Na-Al co-doped wurtzite ZnO with 16.7% Na and 16.7% Al on the cation sites, fully relaxed, single Zn32Na8Al8O48 SQS by r2SCAN+rVV10 → volume per cation site 23.73 Å³, c/a ratio 1.589, average internal parameter u 0.3829
In-substituted wurtzite AlN (33.3% cation-site substitution), (0001) film, +2% biaxial strain, one Al32In16N48 SQS by r2SCAN+rVV10 → volume per cation site 24.42 Å³, c/a ratio 1.560, average internal parameter u 0.3859, in-plane film stress, averaged over the two in-plane directions (tensile > 0) 7.3 GPa
polar o-ZrO2 with 3.12% of the cations replaced by Sr and 1.56% of the O sites left vacant as compensation, (111) film, 0% biaxial strain, one Zr31SrO63 SQS by r2SCAN+rVV10 → volume per cation site 34.15 Å³, mean polar shift of the anions from ideal fluorite positions 0.282 Å, in-plane film stress, averaged over the two in-plane directions (tensile > 0) 0.0 GPa
ZrO2:Ti (Pca2₁, Ti on 6.25% of cation sites), in-plane lattice fixed to the polar phase's (111) plane at +3% biaxial strain, most stable orientation of this phase, one Zr30Ti2O64 special quasirandom structure by r2SCAN+rVV10 (remark: the best-oriented polar phase is strongly distorted) → volume per cation site 34.77 Å³, in-plane film stress, averaged over the two in-plane directions (tensile > 0) 6.0 GPa
polar o-HfO2 with 3.12% of the cations replaced by Ca and 1.56% of the O sites left vacant as compensation, (111) film, in-plane biaxial strain +1%, a single quasi-random Hf31CaO63 configuration, best (lowest) unconstrained path found for reversing P in 32 f.u. by r2SCAN+rVV10 → V/N_cation at the transition state 33.32 Å³, theoretical bandgap (at the transition state) 4.68 eV
HfO2 in the polar orthorhombic Pca2_1 structure with Ce replacing 12.5% of the cations, the dopants filling adjacent (001) cation planes of the polar phase in turn, Pbcm-mediated uniform switching, O displaced through the metal planes, Hf28Ce4O64 supercell, no external stress by r2SCAN+rVV10 → V/N_cation at the transition state 33.27 Å³, theoretical bandgap (at the transition state) 2.36 eV
Ca-substituted wurtzite ZnO (8.33% cation-site substitution), fully relaxed, one Zn44Ca4O48 SQS, uniform switching through the layered hexagonal (P6_3/mmc) structure by r2SCAN+rVV10 → V/N_cation at the transition state 23.11 Å³, lattice parameter ratio c/a of the transition-state structure 1.296, theoretical bandgap (at the transition state) 1.55 eV
vacancy-compensated Ca-doped Hf0.5Zr0.5O2 in the antipolar Pbca structure, 3.12% Ca on cation sites, 1.56% V_O on O sites, in-plane lattice fixed to the polar phase's (111) plane at -3% biaxial strain, most stable orientation of this phase, one Zr16Hf15CaO63 special quasirandom structure by r2SCAN+rVV10 → volume per cation site 32.43 Å³, in-plane film stress, averaged over the two in-plane directions (tensile > 0) -11.8 GPa